Within r2SCAN meta-GGA, iron impurity at the CSL Σ5 (310)[001] symmetric tilt boundary in fcc copper (substituting for Cu 3.3 Å from the boundary plane, one solute atom per 0.81 nm²) (remark: this method missed its lab check) is found to have an energy of the segregated solute minus that of the solute on a substitutional site in bulk Cu of -0.03 eV.